Computed values

KSmF4 in Pnma; r²SCAN; elastic constant C11: 119 GPa; elastic constant C12: 54.7 GPa; elastic constant C13: 50.4 GPa; elastic constant C22: 142 GPa; elastic constant C23: 39.0 GPa; elastic constant C33: 89.1 GPa
Ag6ZnSb in P-1; r²SCAN; ratio of absorption cross-section to particle volume for a small sphere suspended in water at wavelengths of 400 to 700 nm: 16 μm²/μm³; ratio of absorption cross-section to particle volume for a small sphere suspended in water at wavelengths of 700 to 1350 nm: 4.0 μm²/μm³